Calculated properties

According to r2SCAN+rVV10, a surface Ga atom (bonded to 5 O, and to O of the adsorbate; 1.8 Å below the adsorbate-free surface's top heavy atom) beside the adsorbed product of the step O-GaMe2* + H2O → O-GaMe(OH)* + CH4 (earlier: GaMe3 binds at O-H and loses Me as CH4) on hydroxyl-covered β-Ga2O3(010) slab with 5.8 terminal and 5.8 bridging OH per nm² of surface (surface concentration Γ = 0.73 nm⁻²) (remark: the product may have lower forms) has a distance from Ga to its nearest bonded O neighbour of 1.89 Å, a largest bonded Ga–O distance of 2.07 Å and a bond length between surface Ga and adsorbate O of 2.09 Å.